DFT results

At the GGA-PBE level, PbHgS2 (R-3m) (on the lattice of CdHgS2) shows a calculated band gap of 0.00 eV.
According to HSE06@PBE, HfZrSnSe6 (P3m1) has a calculated band gap of 0.96 eV.
At the PBE+D3(BJ) level, ZnInAlO4 (R3m) shows a calculated band gap of 1.79 eV.
At the HSE level, Sc2MgC2 (P-6m2) (+1% biaxial strain in the (0001) plane, other dimensions held) shows a calculated band gap of 0.71 eV.
At the DFT-LDA level, MnCrPGe (Cm) (-3% uniaxial strain along [100]) (remark: doubtful) shows a calculated band gap of 0.00 eV.
At the GGA-PBEsol level, NiPt2CoGe4 (Pm) (+0.8% uniaxial strain along [100]) shows a calculated band gap of 0.00 eV.
At the HSE level, Pb2F2ClBr (P4mm) (-1.5% uniaxial strain along [100]) shows a calculated band gap of 4.07 eV.
At the HSE level, TaKO3 (Cmcm) shows a calculated band gap of 5.66 eV. Experimentally, TaKO3 (Pm-3m) has a band gap of 3.4 eV.